Calculated properties

formula; space group; functional; result
Pd4BiSb12; Im-3; r2SCAN+rVV10; "first-neighbor distance r(Pd–Sb) 2.69 Å; first-neighbor distance r(Bi–Sb) 3.54 Å"
monoclinic SrZnUO5; C2/c, monoclinic; DFT-r2SCAN; "first-neighbor distance r(Zn–O) 1.94 Å; first-neighbor distance r(U–O) 2.02 Å; first-neighbor distance r(Sr–O) 2.46 Å"
hexagonal monostrontium ruthenate; P63mc, hexagonal; DFT-r2SCAN; "first-neighbor distance r(Ru–O) 1.98 Å; first-neighbor distance r(Sr–O) 2.57 Å"
orthorhombic NiBrCl; Pmn21, orthorhombic; r2SCAN+U+rVV10; "first-neighbor distance r(Ni–Cl) 2.40 Å; first-neighbor distance r(Ni–Br) 2.54 Å"
tetragonal SrRhSi3; I4mm, tetragonal; DFT-r2SCAN; "first-neighbor distance r(Rh–Si) 2.39 Å; first-neighbor distance r(Sr–Si) 3.16 Å"
orthorhombic RhGa5; Cmcm, orthorhombic; DFT-r2SCAN; "first-neighbor distance r(Rh–Ga) 2.52 Å; nearest-neighbour spacing d(Ga–Ga) 2.56 Å"
tetragonal PtCu5Au2; I4/mmm, tetragonal; DFT-r2SCAN; "nearest-neighbour spacing d(Cu–Cu) 2.58 Å; first-neighbor distance r(Pt–Cu) 2.58 Å; first-neighbor distance r(Cu–Au) 2.71 Å"
tetragonal Mo2IrB2; P4/mbm, tetragonal; DFT-r2SCAN; "nearest-neighbour spacing d(B–B) 1.81 Å; first-neighbor distance r(Ir–B) 2.21 Å; first-neighbor distance r(Mo–B) 2.44 Å"
monoclinic Ni8Rh2Zn; C2/m, monoclinic; DFT-r2SCAN; "nearest-neighbour spacing d(Ni–Ni) 2.44 Å; first-neighbor distance r(Ni–Rh) 2.48 Å; first-neighbor distance r(Ni–Zn) 2.50 Å"
monoclinic iron(II) pyrophosphate; C2/m, monoclinic; r2SCAN+U; "first-neighbor distance r(P–O) 1.51 Å; first-neighbor distance r(Fe–O) 1.93 Å"
Sb4O6I; C2/m; r2SCAN+rVV10; "first-neighbor distance r(Sb–O) 1.95 Å; first-neighbor distance r(Sb–I) 3.22 Å"
Zr5Ti2In5; C2/m; DFT-r2SCAN; "first-neighbor distance r(Ti–In) 2.94 Å; first-neighbor distance r(Zr–Ti) 2.95 Å; nearest-neighbour spacing d(In–In) 2.97 Å; first-neighbor distance r(Zr–In) 3.01 Å"